Calculated properties

BaAl(BO$_3$)F$_2$ (No. 190) by r²SCAN, of the electrons alone, at long wavelengths => index of refraction 1.634, birefringence magnitude 0.038
Pd$_2$AlI (No. 139) by rev-vdW-DF2 => volume 21 Å3/atom